DFT-HSE06 gives Dy₂O₂(SO₄) (C2/c) (remark: 4f levels left out) a calculated direct gap Eg^dir of 7.18 eV.
DFT-HSE06 gives SrCu₂GeSe₄ (Ama2) a calculated direct gap Eg^dir of 1.85 eV.